trigonal GaAlNP(11-20) (P3m1), 5.2 Å film
functional: GGA-PBEsol
ionization energy: 5.38 eV

monoclinic Ag2CO3(001), 14.8 Å film
functional: r²SCAN
ionization energy: 6.48 eV

trigonal VSe2 (P-3m1), sheet, 1 layer
functional: DFT-LDA
remark: not the ground state; doubtful
net magnetic moment: 0.03 μB/atom

hexagonal Ru2B3(10-10) (P6_3/mmc), 5.0 Å film
functional: GGA-PBEsol
remark: doubtful
density of states within about 0.2 eV of the Fermi level: 0.436 states/eV per atom

CuPt-type InGaAs2(11-20), 4.2 Å film
functional: GGA-PBEsol
computed band gap: 1.55 eV
measured: bulk Ga0.5In0.5As (alloy, F-43m): band gap 0.75 eV

face-centered cubic Al(111), 7.0 Å film
functional: MEAM (force field)
surface energy: 0.63 J/m2
measured: Al (Fm-3m): mean surface energy 0.98 J/m² (solid-vapor surface)

orthorhombic Ta2AsP (Imm2)
functional: GGA-PBEsol
remark: doubtful: it includes the strain energy of another functional's geometry
formation energy: -0.80 eV/atom

MgGePAs (R3m), (11-20) surface, 4.0 Å film
functional: PBE+D3
electron affinity: 4.35 eV

tetrataenite (NiFe), (110)-oriented surface, 8.9 Å film
functional: GGA-PBE
work function: 4.56 eV

Na3Ba3BiP2 (P-6)
functional: GGA-PBEsol
volume: 30.3 Å³/atom

rhombohedral Sc2GaAlO6 (R3), neutral Al interstitial, 40-atom cell
functional: r²SCAN
net spin moment of the cell: 0.988 μB
largest spin moment on one atom: 0.249 μB

Mg2SnSiN4 (I-4), (100) surface, 7.1 Å film
functional: GGA-PBE
work function: 5.39 eV

monoclinic Li4MgZnSiGeO8 (Pm)
functional: rigid-ion Morse (force field)
bulk modulus: 113 GPa

orthorhombic ZrO2 (Pca2_1), neutral missing O atom (4-fold site), 24-atom cell
functional: HSE06@PBE
computed widest gap near the Fermi level: 3.269 eV
computed gap between filled and empty levels: 1.951 eV
measured: ZrO2 (phase not stated): band gap 5.8 eV (gate oxide)

trigonal HgTe (P3_221), substitutional I impurity at the Te site, under +2.25% of biaxial strain in the (0001) plane, 1 in 12
functional: GGA-PBE
remark: doubtful: it includes the strain energy of another functional's geometry
substitution energy: -0.01 eV

BAs (P63/mmc), sheet, 2 layers
functional: r²SCAN
ionization energy: 5.19 eV